DFT results

DFT (LDA) gives Fe at the Ni position (Fe_Ni) in orthorhombic MgNiSi (space group #62) (substituted fraction x = 1/8) a density of states within about 0.4 eV of the Fermi energy of 0.376 states/eV per atom.

DFT (r2SCAN) gives tetragonal Cd4Zr3ScBi4 (space group #121) a density of states within about 0.4 eV of the Fermi energy of 0.517 states/eV per atom and an E_mix (ref. CdScBi and CdZrBi, both P4/nmm) of 17.77 meV per atom.

hybrid DFT (HSE06) predicts that Ta at the Ti position (Ta_Ti) (next to 6 Ga, 2 Ti and 4 Zn) in monoclinic Ti5Zn2Ga5 (space group #12) (10% Ta-doped) has a density of states within about 0.4 eV of the Fermi energy of 0.386 states/eV per atom.

DFT (r2SCAN) gives V substituting for Ti (next to 4 Co, 4 Ru and 6 Ti) in Ti3RuCoCu (space group P4mm) (1 in 12) a density of states within about 0.4 eV of the Fermi energy of 0.743 states/eV per atom, a spin polarization ratio near the Fermi energy of 18.55 %, a total spin magnetic moment of the cell of 3.048 μ_B and a max. atomic spin moment m_s of 1.367 μ_B.

DFT (PBEsol) gives P at the As position (P_As) (next to 6 Fe and 3 Mn) in hexagonal MnFeAs (space group #189) (substituted fraction x = 1/9) a density of states within about 0.4 eV of the Fermi energy of 0.610 states/eV per atom, a spin polarization ratio near the Fermi energy of -41.96 %, a total spin magnetic moment of the cell of 37.37 μ_B and a max. atomic spin moment m_s of 2.931 μ_B.

hybrid DFT (HSE06) gives BaRh4Si4 (space group I4/m) a density of states within about 0.4 eV of the Fermi energy of 0.275 states/eV per atom.

hybrid DFT (HSE06) predicts that monoclinic ordered VW2.5Mo2.5 (space group #12) has a density of states within about 0.4 eV of the Fermi energy of 0.362 states/eV per atom.

DFT (r2SCAN) predicts that tetragonal BaSr3Ta4Ir4 (space group #107) has a density of states within about 0.4 eV of the Fermi energy of 0.752 states/eV per atom and an E_mix (ref. SrTaIr and BaTaIr, both P4/nmm) of 4.085 meV per atom.

DFT (PBEsol) gives orthorhombic PbO2 (space group #62) a density of states within about 0.4 eV of the Fermi energy of 0.578 states/eV per atom.

r2SCAN-L predicts that Nb at the Ta position (Nb_Ta) in cubic TaCo2Cu (space group #225) (substituted fraction x = 1/8) has a density of states within about 0.4 eV of the Fermi energy of 0.497 states/eV per atom.

r2SCAN+rVV10 gives orthorhombic MoIr2Co (space group #40) a density of states within about 0.4 eV of the Fermi energy of 0.780 states/eV per atom.

AM05 gives Re at the Mo position (Re_Mo) in cubic NbMoCr4 (space group #216) (substituted fraction x = 1/4) a density of states within about 0.4 eV of the Fermi energy of 1.308 states/eV per atom.

HISS gives Y at a substitutional site (Y_W) in cubic W (space group #229) (substituted fraction x = 1/32) a density of states within about 0.4 eV of the Fermi energy of 0.272 states/eV per atom.

DFT (r2SCAN) predicts that Re at the Nb position (Re_Nb) in AlB2-type NbB2 (space group #191) (substituted fraction x = 1/8) has a density of states within about 0.4 eV of the Fermi energy of 0.335 states/eV per atom.

r2SCAN+SOC predicts that cubic La6C2BiSb (space group #225) has a density of states within about 0.4 eV of the Fermi energy of 0.692 states/eV per atom and an E_mix (ref. La3CSb and La3CBi, both Pm-3m) of 0.842 meV per atom.

HSE12s gives tetragonal Mg2HfPd9 (space group #123) a density of states within about 0.4 eV of the Fermi energy of 0.500 states/eV per atom.

hybrid DFT (HSE06) gives a neutral H interstitial defect (H_i) in orthorhombic Mn2FePdNi8 (space group #38) (simulation box of 24 atoms) a density of states within about 0.4 eV of the Fermi energy of 0.182 states/eV per atom, a spin polarization ratio near the Fermi energy of 4.67 %, a total spin magnetic moment of the cell of 34.96 μ_B and a max. atomic spin moment m_s of 4.003 μ_B.

MS0 gives Ba at the Sr position (Ba_Sr) in cubic Sr3Pt4Zn4 (space group #217) (16.7% Ba-doped) (remark: doubtful: the cell isn't fully relaxed) a density of states within about 0.4 eV of the Fermi energy of 0.354 states/eV per atom.

r2SCAN+SOC gives Au at the Ga position (Au_Ga) in rock-salt GaTe (substituted fraction x = 1/16) a density of states within about 0.4 eV of the Fermi energy of 0.362 states/eV per atom.

hybrid DFT (HSE06) predicts that hexagonal YRh3Sn2 (space group #183) has a density of states within about 0.4 eV of the Fermi energy of 0.237 states/eV per atom.

optB88-vdW gives trigonal Sr3TiAl2O9 (space group #164) a density of states within about 0.4 eV of the Fermi energy of 0.573 states/eV per atom.

DFT (PBEsol) predicts that a neutral Co-site vacancy (V_Co) in tetragonal CoPt2Al (space group #123) (simulation box of 32 atoms) has a density of states within about 0.4 eV of the Fermi energy of 0.984 states/eV per atom, a spin polarization ratio near the Fermi energy of -54.46 %, a total spin magnetic moment of the cell of 12.48 μ_B and a max. atomic spin moment m_s of 1.717 μ_B.

DFT (r2SCAN) gives a neutral Se interstitial in In4Ga3Te6Se (space group P-1) (28-atom cell) a density of states within about 0.4 eV of the Fermi energy of 0.388 states/eV per atom.

rev-vdW-DF2 predicts that Sn at the Ga position (Sn_Ga) in tetragonal Ti2MnIr2CuGa2 (space group #115) (substituted fraction x = 1/8) has a density of states within about 0.4 eV of the Fermi energy of 0.367 states/eV per atom.